| Crystal | Symmetry | Case | Method | Remark | Result |
|---|---|---|---|---|---|
| full-Heusler Co2FeAl | - | copper incorporated on the iron sublattice (CuFe), 12.5% Cu doping | r2SCAN | - | DOS within ~0.4 eV of E_F 0.396 states/eV per atom; spin polarization around the Fermi energy -11.43 %; net spin magnetisation per cell 38.94 Bohr magnetons; maximum local spin moment 2.981 Bohr magnetons |
| Sc5P4O | No. 79 | - | r2SCAN | - | lattice constant a 8.155 angstrom; lattice parameter c 5.280 angstrom |
| MgPbSSe | P-6m2 | Al substituting for Mg, under +1.6% of biaxial strain in the (0001) plane (on the ordered crystal's own axes), 25% Al | PBEsol | - | lattice constant a 3.982 angstrom; lattice parameter c 13.91 angstrom; average nearest-neighbor distance at the 7-coordinate dopant site 2.725 angstrom; per-atom volume change ΔV/V_0 1.556 % |
| γ-pentaniobium trisilicide | - | - | GAM | - | DOS within ~0.4 eV of E_F 0.686 states/eV per atom |
| La2YO3 | No. 164 | - | r2SCAN | - | DOS within ~0.4 eV of E_F 0.408 states/eV per atom |
| NiFe | - | slab model of the (110) surface, around 9 Å thick, {100} surface in the parent cubic setting | vdW-DF-cx | - | calculated bandgap 0.00 eV |
| tantalum dioxide(110) slab | No. 88 | 10.2 Å thick film | HSE06 | doubtful: it includes the strain energy of another functional's geometry | E_surf 0.97 J m-2 |
| Ca2Pt3Cu | No. 166 | neutral calcium antisite on the platinum site (CaPt), 24 atoms per supercell | vdW-DF-C09 | - | DOS within ~0.4 eV of E_F 0.421 states/eV per atom |